crystal  symmetry  system  method  remark  result
tetragonal GaGe2Sb  I-42d, No. 122  -  r²SCAN+rVV10  -  shear modulus μ 40 GPa; modulus of elasticity in tension 98 GPa
Mg3TiNi2  Fd-3m  (111) surface  r2SCAN  -  ΔE_H2O* (r2SCAN) -0.95 eV; ΔE_NH3* (r2SCAN) -1.19 eV; ΔE_ad(H2O) − ΔE_ad(NH3) from DFT with r²SCAN 0.233 eV
monoclinic copper indium vanadium oxide Cu16In7VO32  C2, No. 5  -  r2SCAN  -  volumetric mass density 6.94 g/cm³; energy above the convex hull of competing phases 48 meV atom⁻¹; energy of cohesion 4.25 eV/atom
BaSrAg  Pbca  -  r2SCAN  -  atomic volume 42.8 Å³ per atom
orthorhombic CdMg2S2Se  Cmc2_1, No. 36  -  r²SCAN+rVV10  -  atomic volume 24.4 Å³ per atom
rhombohedral AlB2BiO6  R-3, No. 148  -  r2SCAN  -  atomic volume 10.2 Å³ per atom
monoclinic K2Cu(C2H3O2N3)2·4H2O  P2_1/c, No. 14  -  r2SCAN  the magnetic order is undecided  maximum local moment m_max 0.65 μ_B; spontaneous magnetization 0.03 T; ferromagnetic stabilization energy relative to the lowest competing magnetic order 0.0 meV per magnetic atom
tetragonal Li-Pd compound Li4Pd3  I4/mmm, No. 139  -  r2SCAN  -  enthalpy of formation -0.36 eV/atom